Computed values

formula	system	theory	remark	log10 of the net rate per site in s⁻¹, ignoring competing reactions (150 °C)	log10 of the net rate per site in s⁻¹, ignoring competing reactions (250 °C)	log10 of the net rate per site in s⁻¹, ignoring competing reactions (350 °C)
methyl-functionalized amorphous SiO₂ (model of SiOCH) with 2.8 Si-CH₃/nm² and 1.4 OH/nm²	reaction Ru(tmm)(CO)3 → Ru(tmm)(CO)2* + CO (Ru(tmm)(CO)3 = tricarbonyl(trimethylenemethane)ruthenium) at a full inhibitor layer of methanesulfonic acid (bound by MeSO3H + OH* → CH3SO3* + H2O; 0.7 per nm²), lateral cell area 1.45 nm², under 10 Pa of gas	transition-state theory on ωB97M-V//r2SCAN+rVV10	not checked against measurements; one patch of a glass that a learned potential made; the slab may have a lower form; with estimated vibrations	-13.9	-11.3	-9.6